{"formula": "hydroxylated α-cristobalite SiO2(101) (single silanols, 4.9 OH/nm²)", "case": "reaction Ga-O-H* + SiH(NMe2)3 → Ga-O-SiH(NMe2)2* + HNMe2 (next cycle's ligand exchange; following O-H* + GaMe3 → O-GaMe2* + CH4 and then O-GaMe2* + H2O → O-GaMe(OH)* + CH4 and then O-GaMe(OH)* + H2O → O-Ga(OH)2* + CH4; the grafted Ga is bonded to one O and one OH of the surface), 1.63 nm² cell", "xc": "r2SCAN+rVV10", "remark": "the starting surface has a lower form", "energy of the slab's highest occupied state with respect to vacuum prior to reaction [eV]": -7.76, "E_LUMO of the slab vs. vacuum (before the step) [eV]": -1.70, "surface-normal dipole of the simulation cell at the TS minus that of the surface before reaction (positive outwards) [e Å]": 1.23}
{"formula": "polar orthorhombic HfO2", "sg": "#29", "case": "N atom occupying an O lattice site, on the O site with 3 Hf neighbours at a mean 2.10 Å, net spin 1 μB at charge +4 and 0 μB at charge +3", "xc": "DFT-r2SCAN", "remark": "it has rearranged away from the named sites; one charge is never the lowest (negative U); such values missed their lab check", "effective mode energy in charge state +4, one-dimensional +4/+3 configuration coordinate [meV]": 32, "reorganisation energy λ for q = +3, starting at the q = +4 equilibrium geometry [eV]": 1.32, "S (q = +3, from the q = +4 geometry)": 35, "effective mode energy in charge state +3, one-dimensional +4/+3 configuration coordinate [meV]": 32, "emission bandwidth at 0 K for electron capture by a center of charge +4 [eV]": 0.57}
{"formula": "phosphosilicate glass with one P to eight Si (modelled as Si32P4O74)", "case": "reaction P-O + HBr → P-Br + H-O of one molecule with one P-O bond, at one 1.56 Å bond picked as typical, with the attacked P bonded to 4 O, and the leaving O to 1 P and 1 Si at an angle of 127° to the bond, in the product", "xc": "r2SCAN+rVV10", "remark": "the glass is a bond-switching model", "QTAIM charge of the attacked P center [e]": 3.29, "QTAIM charge of the leaving O atom [e]": -1.49, "AIM charge on the bromine atom from the reactant molecule [e]": -0.35, "net atomic charge of the transferred H from Bader analysis [e]": 0.68}
{"formula": "β-phase Si3N4(0001), clean and reconstructed", "case": "one impact of a neutral 5 eV O atom, incident along the normal, on a line that passes 1.78 Å from N 0.8 Å below the top and 0.46 Å from Si 1.9 Å below the top, slab at 0 K, at the moment of the greatest force on the projectile", "xc": "DFT-r2SCAN", "remark": "not checked against measurements; one trajectory, not a mean", "potential energy relative to the slab at rest and the projectile at infinity [eV]": 3.49}
{"formula": "Ge–H bond cleavage in the germanium cluster model GeH2(GeH3)-H by NH2O⁻ in aqueous solution", "case": "3 further explicit waters, etchant at 1 mol/L, associative path", "xc": "PBE0-D3(BJ)/SMD//B3LYP-D4", "remark": "this method missed its lab check; the change with temperature is unreliable; ωB97M-V's barriers for Ge and SiGe are far above those from measured etch rates", "per-bond log10 TST rate (rate in s⁻¹) for 1 M etchant at T = 80 °C": -6.7}
{"formula": "bare GaN(10-10) surface", "case": "C atom (in C8H13Pt; bonded to 3 C, and to N of the surface) of reacted Pt(MeCp)Me3 (split into C8H13Pt (on Ga and N) and CH3 (on Ga)), coverage 1.01 per nm²", "xc": "r2SCAN ΔSCF on r2SCAN+rVV10 geometries", "remark": "its lab check passed, but had no case like this; other products may be lower", "EB(C 1s) (adsorbate-free surface E_vac = 0, calibrated to one experimental line) [eV]": 291.60}
{"formula": "m-ZrO2", "case": "Ge atom occupying a Zr lattice site next to a Nb atom occupying a Zr lattice site, charge 0, spin 1/2, about C1 symmetry, nucleus: Ge with 3 O at 1.84 to 1.86 Å, part of the defect and with the most spin", "xc": "DD-PBE0 on HSE06 geometries", "remark": "this charge is never the stable one", "CQ(⁷³Ge) [MHz]": 29.4, "atomic spin population (Voronoi partitioning) [electrons]": 0.475}
{"formula": "bare ruthenium (0001) substrate", "case": "band of the umbrella of CH3 bonded to Ru and Si (2 modes per cell) at the reacting site before the step SiMe3* → SiMe2* + Me* (earlier: SiMe3(NMe2) dissociates at its bond to NMe2), 1.0 nm² cell", "xc": "DFT-PBEsol", "remark": "not checked against measurements", "infrared band strength per cell for out-of-plane polarisation [km/mol]": 3.5}
{"formula": "fluorinated wurtzite ZnO(0001) at a bridging F density of 5.6 per square nanometre", "case": "etch step *ZnF + HCl(g) → *ZnF-Cl + H (on 1 F), where Cl is shared with Zn (HCl splitting its H-Cl bond), at a site with one Zn that starts bonded to O at 1.93, O at 1.93, O at 1.94 and F at 2.07 Å, 1.08 nm² cell", "xc": "r2SCAN+rVV10", "remark": "the polar slab has an unscreened field; charges from the smooth valence density", "Σq_Bader (gas-derived atoms, products adsorbed) [e]": 0.11}
{"formula": "Al_Zr point defect close to the interface of amorphous ZrO2 on amorphous Al2O3", "case": "2.7 Å into the amorphous ZrO2 from interface 1, at a site bonded to 8 O", "xc": "HISS", "remark": "one site in one model; a metastable level in HSE06; includes a wider rearrangement of the stack; involves a charge at which the stack's own anions bond to each other; the same calculation in HSE06 missed its lab check", "E(+1/0) − EV, with EV of amorphous ZrO2 [eV]": 2.43}
{"formula": "amorphous phase of In-Ga-Zn-O with 1:4:1 cation stoichiometry", "case": "O atom (bonded to 3 Ga at 1.80 to 2.03 Å), defect-free, quenched sample 6", "xc": "LAK on r2SCAN geometries", "remark": "such values missed their lab check; a learned potential made the glass", "NQCC C_Q for ¹⁷O [MHz]": 4.50}
{"formula": "the aqueous reaction NH2OH + SiH(OH)(SiH3)2 → Si(OH)(ONH2)(SiH3)2 + H2", "case": "undissociated molecules at 1 mol/L in pure water, no explicit solvent", "xc": "r2SCAN-D4/SMD//B3LYP-D4", "remark": "checked against only a few measurements", "ΔG at 25 °C [kJ mol⁻¹]": -69.4}